[GGA-PBEsol] TaS2, neutral sulfur monovacancy in a sheet, in the tantalum-rich limit, using a cell of 36 atoms (remark: doubtful): defect formation enthalpy ΔHf = 0.7 eV
[GGA-PBE] Nb2Ti2CN3 (I4/mmm) (remark: doubtful: it includes the strain energy of another functional's geometry): ΔHf = -1.4 eV/atom
[GGA-PBEsol] β-Si3N4, neutral native nitrogen interstitial, 28-atom supercell (remark: doubtful): maximum local spin moment = 0.252 μB
[r²SCAN] Cu2PdSn (010) (P21/m), 8.8 Å thick film: avg. NN distance rNN = 2.627 Å, height difference between the highest and lowest nuclei in the film = 7.055 Å, minimum distance between any two atoms = 2.564 Å
[DFT-LDA] ordered InGa0.5Al0.5O3 (R3): hole effective mass (harmonic mean over directions) = 1.852 m0, mixing enthalpy with respect to R3 In3AlO6 and R3 Ga3AlO6 = 4.947 meV atom⁻¹
[WC] Fe4Ni (Fmmm): electronic density of states near the Fermi level (within about 0.4 eV) = 0.984 states/eV per atom, spin polarization near the Fermi level = -5.38 %, maximum local spin moment = 2.419 μB
[GGA-PBE] ThCr2Si2-type BaRh2As2 (I4/mmm), Pt substituting for Rh, 25% Pt: electronic density of states near the Fermi level (within about 0.4 eV) = 0.779 states/eV per atom
[r²SCAN] GaSe, neutral selenium monovacancy in a sheet, 36-atom supercell: valence band maximum below the vacuum level = 5.6 eV
[GGA-PBEsol] MnSe (R-3m), neutral interstitial nitrogen atom, 28-atom supercell (remark: doubtful: the moment doesn't fit the electron count, so bands are partly filled on this k-mesh): net spin magnetization integrated over the cell = 0.852 μB, maximum local spin moment = 4.048 μB
[HSE06@PBE] 2H-Si0.5Ge0.5: computed Eg^dir = 1.038 eV
[DFT-LDA] Ta3Nb2Si3C2 (Imm2): computed band gap = 0.0 eV
[HSE] GeCrTe3 (R-3), isolated sheet, thickness of 2 layers: EA = 4.3 eV